Q: What does r2SCAN give for KFe₃SiO₇ (Cm)?
A: The ΔHf is -1.93 eV atom⁻¹.

Q: What does r2SCAN give for SiPO3N (R3)?
A: The optical dielectric constant calculated with r2SCAN is 2.04.

Q: What does HSEsol give for Ag2TeSe2S (Cc)?
A: The ΔHf is -0.10 eV atom⁻¹.

Task: estimate the PBE result for ScWB4 (Immm).
Answer: ρ_calc 8.27 g/cm³, atomisation energy per atom 6.91 eV atom⁻¹ and electronic DOS g(EF) 0.28 per eV per atom